crystal; symmetry; case; theory; ionization energy [eV]
Eu2CN2Cl2(100) slab; C2/m; 9.4 Å thick; GGA-PBEsol; 1.78